First-principles data

With r2SCAN with semicore states, we obtain for an O atom (bonded to 1 In, 1 Ga and 1 Zn at 1.89 to 2.16 Å) in low-density a-InGaZnO₄ (ρ = 5.53 g/cm³) (undefected host, quenched structure no. 2) (remark: such values missed their lab check; a learned potential made the glass) an oxygen-17 quadrupolar coupling C_Q of 4.20 MHz.